Simulation summary

the transition state of the gas-phase protolysis Ni(CH2CHCH2)Cp + (CH3)3CNH2 → Ni((CH3)3CNH)Cp + CH3CHCH2, singlet path by ωB97X-D3(BJ) -> forming H–C bond length 1.31 Å, forming-bond H-C Mayer BO 0.65
transition state of the gas-phase protolysis MoH2(EtCp)2 + N2H4 → MoH2(NH2NH)(EtCp) + EtCpH, singlet path; EtCpH: 1-ethylcyclopentadiene by ωB97X-D3(BJ) -> forming H–C bond length 1.35 Å, forming-bond H-C Mayer BO 0.54